Calculated properties

1. ZnCd$_2$S$_3$ (100) (C2), t$_{film}$ = 18.0 Å: DFT-PBEsol electron affinity 4.5 eV
2. HgCd$_2$STe$_2$ (010) (Imm2), t$_{film}$ = 8.9 Å: WC electron affinity 4.3 eV
3. wurtzite magnesium telluride (10$\bar{1}$0), t$_{film}$ = 12.0 Å: DFT (LDA) electron affinity 3.9 eV
4. copper(I) aluminate (100) (Pna2$_1$), t$_{film}$ = 13.0 Å: PBEsol+U electron affinity 4.2 eV
5. antimony(III) sulfide (R$\bar{3}$m), isolated sheet, number of layers: 3: DFT-HSE06 electron affinity 5.0 eV
6. rutile GeO2 (P42/mnm), (100) surface, 4.4 Å film: DFT-PBEsol electron affinity 6.1 eV
7. BaNCSCl (010) (P2$_1$/m), t$_{film}$ = 9.3 Å: HSE06@PBE electron affinity 1.2 eV
8. B2 KCl (Pm-3m), (110) surface, 8.1 Å film: DFT-PBE electron affinity 1.4 eV; vs measured: KCl (Fm-3m): electron affinity = 0.413 eV
9. HfSSe (P3m1), sheet, 1 layer: HSE06@PBE electron affinity 4.7 eV
10. copper indium ditelluride (110) (I$\bar{4}$2d), t$_{film}$ = 4.5 Å: DFT-r2SCAN electron affinity 3.8 eV
11. In$_4$TeSe$_2$S, isolated sheet: DFT-PBE (remark: doubtful) electron affinity 4.6 eV
12. brookite TiO2 (Pbca), (010) surface, 9.3 Å film: DFT (LDA) electron affinity 5.6 eV; vs measured: TiO2 (phase not stated): electron affinity = 4.1 eV